Calculated properties

Crystal, Space group, System, Theory, Remark, Result
alpha-Al2O3, R-3c, "Cu on Al's site, net spin 1 μB at charge +1 and 2 μB at charge 0", r²SCAN + one-dimensional multiphonon theory with HSE06 coupling, "from an extrapolated curve; other routes probably dominate; such values missed their lab check badly, and real capture can be far faster", "direct multiphonon hole capture cross-section at 300 K, charge state 0 2.5e-20 cm²"
aluminum nitride, -, "Hf-vacancy pair (HfAl–VN), spin state with total moment 2 μB for defect charge 0 and 1 μB for defect charge -1", HISS + one-dimensional multiphonon theory with HSE06 coupling, "from an extrapolated curve; such values missed their lab check badly, and real capture can be far faster", "electron trapping cross-section at 300 K, direct multiphonon mechanism, trap charge 0 before capture 3.6e-20 cm²"
monoclinic zirconia, "P2₁/c, no. 14", "Pd substitutional on Zr (PdZr), total magnetic moment 1 μB for q = -1 and 0 μB for q = -2, metastable configuration at q = -1", HSE06 + one-dimensional multiphonon theory, "the carrier changes its orbital on the way; the host also self-traps holes; from an extrapolated curve; other routes probably dominate; such values missed their lab check badly, and real capture can be far faster", "direct multiphonon hole capture cross-section at 300 K, charge state -2 1.1e-16 cm²; direct multiphonon hole capture cross-section at 150 K, charge state -2 7.3e-17 cm²; direct multiphonon hole capture cross-section at 450 K, charge state -2 1.8e-16 cm²; Cp (300 K, direct multiphonon capture, defect charge q = -2 before capture) 6.9e-10 cm³/s; activation energy of the hole capture cross section near 300 K for charge state -2 0.03 eV"
IGZO, "P2/m, no. 10", "Al-vacancy pair (AlZn–VIn), cation-ordered structure, In site coordinated by 6 O, average distance 2.19 Å, total magnetic moment 2 μB for q = 0 and 1 μB for q = -1", HSE06 + one-dimensional multiphonon theory, "one charge is never the lowest (negative U); the same atoms are lower as another defect; the spin is unsure; the carrier changes its orbital on the way; from an extrapolated curve; such values missed their lab check badly, and real capture can be far faster", "electron trapping cross-section at 300 K, direct multiphonon mechanism, trap charge 0 before capture 1.3e-17 cm²; electron trapping cross-section at 150 K, direct multiphonon mechanism, trap charge 0 before capture 2.9e-18 cm²; electron trapping cross-section at 450 K, direct multiphonon mechanism, trap charge 0 before capture 3.1e-17 cm²; electron capture coefficient Cn at 300 K by direct multiphonon capture, initial charge state 0 2.9e-10 cm³/s; thermal activation energy of σn near 300 K, electron capture at q = 0 0.06 eV"
gallium nitride, -, "Al-Li pair (AlGa–LiGa), spin state with total moment 3 μB for defect charge +1 and 2 μB for defect charge 0", HSE06 + one-dimensional multiphonon theory, "the same atoms are lower as another defect; the spin is unsure; from an extrapolated curve; such values missed their lab check badly, and real capture can be far faster", "direct multiphonon hole capture cross-section at 300 K, charge state 0 2.5e-16 cm²; direct multiphonon hole capture cross-section at 150 K, charge state 0 4.6e-17 cm²; direct multiphonon hole capture cross-section at 450 K, charge state 0 5.5e-16 cm²; Cp (300 K, direct multiphonon capture, defect charge q = 0 before capture) 2.6e-09 cm³/s; activation energy of the hole capture cross section near 300 K for charge state 0 0.06 eV"
cassiterite (tin dioxide), -, "Ir substitutional on Sn (IrSn), spin state with total moment 2 μB for defect charge +1 and 1 μB for defect charge 0", HISS + one-dimensional multiphonon theory with HSE06 coupling, "other routes probably dominate; depends on where the coupling is taken; such values missed their lab check badly, and real capture can be far faster", "direct multiphonon hole capture cross-section at 300 K, charge state 0 1.6e-23 cm²"
beta-Si3N4, P63/m, "interstitial H next to interstitial H, net spin 1 μB at charge -1 and 0 μB at charge -2, in a metastable form at charge -1", HSE06 + one-dimensional multiphonon theory, "one charge is never the lowest (negative U); the pair isn't bound at some charges; other routes probably dominate; such values missed their lab check badly, and real capture can be far faster", "direct multiphonon hole capture cross-section at 300 K, charge state -2 3.4e-20 cm²; direct multiphonon hole capture cross-section at 150 K, charge state -2 5.7e-20 cm²; direct multiphonon hole capture cross-section at 450 K, charge state -2 3.6e-20 cm²; Cp (300 K, direct multiphonon capture, defect charge q = -2 before capture) 3.9e-13 cm³/s; activation energy of the hole capture cross section near 300 K for charge state -2 -0.01 eV"
ferroelectric orthorhombic hafnium oxide, -, "W substitutional on Hf (WHf), spin state with total moment 1 μB for defect charge -3 and 0 μB for defect charge -4", DD-r²SCAN + one-dimensional multiphonon theory with HSE06 coupling, "the repulsion is overstated; such values missed their lab check badly, and real capture can be far faster", "electron trapping cross-section at 300 K, direct multiphonon mechanism, trap charge -3 before capture 1.3e-19 cm²"
bixbyite In2O3, Ia-3, "Mn on In's site, on the In site with 6 O neighbours at a mean 2.18 Å, net spin 3 μB at charge +1 and 4 μB at charge 0, in a metastable form at charge 0", DD-r²SCAN + one-dimensional multiphonon theory with HSE06 coupling, "other routes probably dominate; depends on where the coupling is taken; such values missed their lab check badly, and real capture can be far faster", "electron trapping cross-section at 300 K, direct multiphonon mechanism, trap charge +1 before capture 4.6e-15 cm²"
anatase TiO2, I41/amd, "N on O's site, net spin 2 μB at charge +3 and 1 μB at charge +2, in a metastable form at charge +2", HISS + one-dimensional multiphonon theory with HSE06 coupling, "one charge is never the lowest (negative U); from an extrapolated curve; such values missed their lab check badly, and real capture can be far faster", "electron trapping cross-section at 300 K, direct multiphonon mechanism, trap charge +3 before capture 2.5e-14 cm²"
zinc oxide, -, "C substitutional on O (CO), spin state with total moment 0 μB for defect charge +4 and 1 μB for defect charge +3", HISS + one-dimensional multiphonon theory with HSE06 coupling, "the same atoms are lower as another defect; one charge is never the lowest (negative U); an unsure charge correction; from an extrapolated curve; near or past the s-wave limit, so it only shows fast capture; such values missed their lab check badly, and real capture can be far faster", "electron trapping cross-section at 300 K, direct multiphonon mechanism, trap charge +4 before capture 4.4e-12 cm²"
hexagonal lanthanum oxide, "P3̄m1, no. 164", "C substitutional on La (CLa), spin state with total moment 1 μB for defect charge +2 and 0 μB for defect charge +1", HSE06 + one-dimensional multiphonon theory, "the same atoms are lower as another defect; the host also self-traps holes; from an extrapolated curve; such values missed their lab check badly, and real capture can be far faster", "direct multiphonon hole capture cross-section at 300 K, charge state +1 2.5e-17 cm²; direct multiphonon hole capture cross-section at 150 K, charge state +1 4.2e-18 cm²; direct multiphonon hole capture cross-section at 450 K, charge state +1 5.6e-17 cm²; Cp (300 K, direct multiphonon capture, defect charge q = +1 before capture) 2e-10 cm³/s; activation energy of the hole capture cross section near 300 K for charge state +1 0.06 eV"